| Crystal | Case | Theory | Remark | Result |
|---|---|---|---|---|
| α-quartz SiO2(0001) with a geminal silanol density of 9.7 nm⁻² | etch step (*O)SiF3 + SF4(g) → *OSF3 + SiF4(g) (SF4 breaking the last Si-O back bond; once the site has reacted with 1 HF), 1.44 nm² cell | HSE06-D3(BJ)//r2SCAN+rVV10 | r2SCAN+rVV10 missed its lab check on barriers; the saddle may be that of another motion | activation barrier relative to the adsorbed reactants 1.67 eV; barrier height relative to the separated reactants 1.43 eV; reverse energy barrier ΔE‡ relative to an intermediate 1.11 eV; maximum energy increase from any state to any later state along the reaction path, counting desorption 1.67 eV |
| Ge(111), with one H on each top Ge atom | etch step (*Ge)GeCl3 + H2O(g) → *GeH + GeCl3(OH)(g) (H2O breaking the last Ge-Ge back bond), 1.25 nm² cell | rev-vdW-DF2//r2SCAN+rVV10 | r2SCAN+rVV10 missed its lab check on barriers | activation barrier relative to the adsorbed reactants 2.14 eV; barrier height relative to the separated reactants 1.89 eV; reverse barrier from the adsorbed products 1.38 eV; maximum energy increase from any state to any later state along the reaction path, counting desorption 2.14 eV |
| amorphous Si2N2O with 1.7 NH2, 3.4 OH and 3.4 NH per nm² | etch step (*NH)(*O)SiF2 + HF(g) + H2O(g) → (*O)SiF3···*NH2 + H2O(g) (HF adding across the Si-N back bond, with H2O as the proton's relay; once the site has reacted with 1 HF), at the Si that starts bonded to F at 1.58, F at 1.60, O at 1.62 and N at 1.68 Å, 1.18 nm² cell | rev-vdW-DF2//r2SCAN+rVV10 | r2SCAN+rVV10 missed its lab check on barriers; a higher saddle may lie on the way; a lower path may exist; its edge-sharing tetrahedra may be unusually reactive; one patch of a glass that a learned potential made; one site of one small amorphous model; the surface is metastable, as it has a lower form | activation barrier relative to the adsorbed reactants 1.66 eV |
| bixbyite Y2O3(111) with a bridging hydroxyl coverage of 3.1 OH/nm² | reaction O-H* + SiH3(NiPr2) → O-SiH3* + HNiPr2 (first ligand exchange), 1.94 nm² cell | HSE06-D3(BJ)//r2SCAN+rVV10 | r2SCAN+rVV10 missed its lab check on barriers; a higher saddle may lie on the way | activation barrier relative to the adsorbed state 0.89 eV; transition state energy with respect to the isolated reactants -0.71 eV; reverse barrier from the adsorbed products 0.54 eV |
| hydroxyl-terminated hexagonal La2O3(0001) with a surface OH density of 10.0 nm⁻² | reaction O-Zr(C5H5)(NMe2)2* + H2O → O-Zr(C5H5)(NMe2)(OH)* + HNMe2 (co-reactant's ligand exchange; following O-H* + ZrCp(NMe2)3 → O-Zr(C5H5)(NMe2)2* + HNMe2; the grafted Zr is bonded to one O and one OH of the surface), 1.20 nm² cell | rev-vdW-DF2//r2SCAN+rVV10 | r2SCAN+rVV10 missed its lab check on barriers; the barrier may be largely the molecule's release from another site | activation barrier relative to the adsorbed state 0.44 eV; transition state energy with respect to the isolated reactants -0.34 eV; reverse barrier from the adsorbed products 0.59 eV |
| otherwise hydrogen-terminated Ge(001) 2x1 surface whose outermost substrate layer is Si | reaction Cl* + H* → HCl(g) (recombinative desorption) at the two atoms of one dimer (Si-Cl and Si-H), 2.56 nm² cell | rev-vdW-DF2//r2SCAN+rVV10 | r2SCAN+rVV10 missed its lab check on barriers; no saddle was found | ΔE‡ 2.70 eV |
| vitreous LaAlO3 | reaction Al-O + H2 → Al-H + H-O of one molecule with one Al-O bond, at one 1.81 Å bond picked as typical, with the attacked Al bonded to 5 O, and the leaving O to 2 Al and 1 La at angles of 114° and 125° to the bond | r2SCAN on r2SCAN+rVV10 geometries | barely checked against measurements; a learned potential made the glass; other bonds change too; probably about 0.2 eV too low, to judge by coupled cluster on molecules; the search is unsure in glasses with a metal; includes the molecule's move from another atom, where it may react more easily; the attacked bond doesn't fully break | activation energy relative to the molecule's lowest-energy state next to the bond 1.54 eV |
| GaN(10-10), with one NH2 on each top Ga and one H on each top N | etch step *Ga + *NH + HF(g) + HF(g) → *Ga-F + *NH-H + HF(g) (HF splitting its H-F bond over Ga and NH, with a second HF as the proton's relay), 0.99 nm² cell | HSE06-D3(BJ)//r2SCAN+rVV10 | not checked against measurements; a higher saddle may lie on the way; other bonds change too; the products lie above the transition state; the saddle covers only a later part of the step; the saddle may be that of another motion | Ea from the start of the path 0.04 eV; barrier height relative to the separated reactants -1.95 eV; maximum energy increase from any state to any later state along the reaction path, counting desorption 1.84 eV |
| unpassivated, adsorbate-free Ge(001) surface, 2×1 | reaction SiH2Cl2(g) → SiHCl2* + H* (dissociative adsorption; SiHCl2 goes to the Ge atom and H to the Ga atom) at the two atoms of one dimer (bare Ge and bare Ga), 2.56 nm² cell | r2SCAN+rVV10 | this method missed its lab check on barriers; a lower path may exist | activation barrier relative to the adsorbed state 0.75 eV; transition state energy with respect to the isolated reactants 0.18 eV; reverse reaction barrier 1.32 eV; overall activation energy, largest rise from any state to a later one 0.75 eV |
| clean Si(100) p(2×2) with buckled dimers | reaction H2O → OH* + H* (dissociative adsorption), 1.18 nm² cell | r2SCAN+rVV10 | this method missed its lab check on barriers; the path was followed in a higher electronic state | energy barrier relative to the adsorbed reactants 0.29 eV; ETS relative to the separated reactants -0.66 eV; reverse barrier height 1.97 eV |
| ZnF2(110) | ligand transfer F* + SOCl2 → Cl* + SOFCl, which hands Cl to a top Zn atom (originally bonded to 5 F), 1.65 nm² cell | HSE06-D3(BJ)//r2SCAN+rVV10 | r2SCAN+rVV10 missed its lab check on barriers; a lower path may exist | activation barrier relative to the adsorbed state 0.84 eV; TS energy relative to separated reactants -0.06 eV; reverse barrier from the adsorbed products 0.32 eV |
| bare Ta(110) | reaction Mo(CO)6 → Mo(CO)5* + CO* (dissociative adsorption), 1.23 nm² cell | rev-vdW-DF2//r2SCAN+rVV10 | r2SCAN+rVV10 missed its lab check on barriers; a higher saddle may lie on the way; the saddle covers only a later part of the step; the saddle may be that of another motion | activation barrier relative to the adsorbed state 1.79 eV; transition state energy with respect to the isolated reactants -6.89 eV |
| (0001)-oriented α-Al2O3 with a hydroxylated surface, 15.3 bridge-bonded OH per nm² | reaction O-H* + (O)2Al(OiPr)* → (O)3Al* + iPrOH (later ligand exchange; following O-H* + AlMe2(OiPr) → O-AlMe(OiPr)* + CH4 and then O-H* + O-AlMe(OiPr)* → (O)2Al(OiPr)* + CH4; the grafted Al is bonded to two O and one OH of the surface), 1.37 nm² cell | RPBE//r2SCAN+rVV10 | r2SCAN+rVV10 missed its lab check on barriers | ΔE‡ 0.72 eV; reverse barrier from the adsorbed products 0.28 eV; energetic span δE, max(Ej − Ei) with state j after state i, desorption included 1.15 eV |
| a-Ta2O5 surface, OH coverage 4.7 nm⁻² | reaction O-AlEt2* + H2O → O-AlEt(OH)* + C2H6 (co-reactant's ligand exchange; following O-H* + AlEt3 → O-AlEt2* + C2H6; the grafted Al is bonded to one O and one OH of the surface), 1.27 nm² cell | RPBE//r2SCAN+rVV10 | r2SCAN+rVV10 missed its lab check on barriers; a lower path may exist; one patch of a glass that a learned potential made | activation barrier relative to the adsorbed state 0.86 eV; transition state energy with respect to the isolated reactants 0.63 eV; reverse barrier from the adsorbed products 2.01 eV |
| clean TaC(100) surface | etch step ClF3(g) → Cl (on 1 Ta) + 3 F (each on 1 Ta) (ClF3 breaking its Cl-F bond), 1.29 nm² cell | r2SCAN+rVV10 | not checked against measurements; no saddle was found | Ea from the initial state of the path 0.00 eV |
| β-Si3N4(0001) with 6.0 NH2 and 6.0 NH per nm² | reaction N-H* + N-B(NH2)2* → (N)2B(NH2)* + NH3 (condensation; following N-H* + BCl3 → N-BCl2* + HCl and then N-BCl2* + NH3 → N-BCl(NH2)* + HCl and then N-BCl(NH2)* + NH3 → N-B(NH2)2* + HCl; the grafted B is bonded to one NH of the surface), 1.50 nm² cell | HSE06-D3(BJ)//r2SCAN+rVV10 | not checked against measurements; a higher saddle may lie on the way; the saddle covers only part of the step | reaction barrier 1.61 eV; reverse barrier from the adsorbed products 0.47 eV |
| otherwise clean AlSb(110) | reaction H2(g) + Cl* → H* + HCl(g) (exchange with a surface group; the molecule's H atom bonds to the surface group's Cl atom, and the rest of the molecule stays on the surface) at a surface Al atom, a neighbouring Sb bears H, 1.61 nm² cell | r2SCAN+rVV10 | not checked against measurements | activation barrier relative to the start of the reaction pathway 1.78 eV; transition state energy with respect to the isolated reactants 1.67 eV; energetic span δE, max(Ej − Ei) with state j after state i, desorption included 1.78 eV |
| clean GaAs(110) | reaction SbH3(g) → SbH2* + H* (dissociative adsorption; SbH2 goes to the Ga atom and H to the As atom) at two bonded surface atoms (bare Ga and bare As), 1.35 nm² cell | HSE06-D3(BJ)//r2SCAN+rVV10 | r2SCAN+rVV10 missed its lab check on barriers | activation barrier relative to the adsorbed state 1.04 eV; transition state energy with respect to the isolated reactants 0.15 eV; reverse reaction barrier 0.76 eV |
| TiN(111) capped by a complete NH layer occupying the next N layer's sites | reaction N-TiI3* + NH3 → N-TiI2(NH2)* + HI (co-reactant's ligand exchange; following N-H* + TiI4 → N-TiI3* + HI; the grafted Ti is bonded to one N and two NH of the surface), 0.93 nm² cell | RPBE//r2SCAN+rVV10 | r2SCAN+rVV10 missed its lab check on barriers; a higher saddle may lie on the way; the reference surface isn't in its lowest form | activation barrier relative to the adsorbed state 1.77 eV; transition state energy with respect to the isolated reactants 1.41 eV; barrier for the back reaction out of an intermediate 0.33 eV; energetic span δE, max(Ej − Ei) with state j after state i, desorption included 1.77 eV |
| bare anatase TiO2(101) surface | etch step NF3(g) → F (on 1 Ti) + F (on 2 Ti) + NF (on 1 O), which frees NOF, with the surface's Ti-O and Ti-O parted (NF3 breaking its N-F bond), 1.16 nm² cell | r2SCAN+rVV10 | not checked against measurements | activation barrier relative to the adsorbed state 0.62 eV; TS energy relative to separated reactants 0.18 eV; Ea,rev 4.07 eV; overall energy barrier (largest energy rise from any state to any later state) 0.62 eV |
| clean (10-10) facet of wurtzite-phase ZnO | reaction SiCl3* → SiCl2* + Cl* (further dissociation; following Si2Cl6 → SiCl3* + SiCl3*; the grafted Si is bonded to one O of the surface; SiCl3 = trichlorosilyl), 1.34 nm² cell | r2SCAN+rVV10 | not checked against measurements | ΔE‡ 0.45 eV; reverse reaction barrier 1.17 eV |
| clean InAs(001)-(2×4)β2 | reaction GaCl3(g) → GaCl2* + Cl* (dissociative adsorption) at the two atoms of one dimer (bare As and bare As), the dimer is a top one, 2.96 nm² cell | r2SCAN+rVV10 | this method missed its lab check on barriers; a lower path may exist | activation barrier relative to the adsorbed state 2.04 eV; transition state energy with respect to the isolated reactants 0.29 eV; reverse reaction barrier 0.00 eV |
| diamond(001)-2x1, H-covered except at the site | reaction H(g) + SiH2Cl* → SiH2* + HCl(g) (abstraction by a radical) at a surface C atom, a neighbouring C bears H, 1.01 nm² cell | ωB97M-V//r2SCAN+rVV10 | r2SCAN+rVV10 missed its lab check on barriers | activation barrier relative to the adsorbed state 0.82 eV; transition state energy with respect to the isolated reactants 0.86 eV; reverse barrier from the adsorbed products 0.61 eV; energetic span δE, max(Ej − Ei) with state j after state i, desorption included 0.86 eV |
| pristine GaSb(110) | etch step *SbH2 + *SbH → *Sb + SbH3(g) (SbH3 forming from SbH2 and a neighbouring SbH; once the site has reacted with 3 HBr), 1.58 nm² cell | HSE06-D3(BJ)//r2SCAN+rVV10 | not checked against measurements; the initial surface may have a lower form; the path doesn't form the gaseous product | E_act 1.64 eV |